Calculated properties

## (1 1 1) NaTl-type LiCd surface [Fd-3m], film 7.8 angstroms in thickness
PBE results
theoretical band gap: 0.00 eV

## (0001) 4H-germanium surface [P6_3/mmc], H-terminated 13.1 Å slab
HSEsol results
theoretical band gap: 0.87 eV

## Al3GaSb4 [P3m1]
LDA results
theoretical band gap: 0.34 eV

## Si2SnGe [P-4m2]
HSE06@PBE results
theoretical band gap: 0.58 eV

## SnGeO4 [P-421m]
revTPSS results
theoretical band gap: 1.24 eV

## (0001) α-quartz silicon dioxide surface, film 12.9 angstroms in thickness
PBE results
theoretical band gap: 3.67 eV
measured: bulk SiO2 (quartz, P3121): band gap 9.0 eV (approximate)

## lead(II) selenide, nanosheet
PBE results
theoretical band gap: 1.27 eV

## K2LiLaCl6 [Fm-3m]
optB88-vdW results
theoretical band gap: 4.52 eV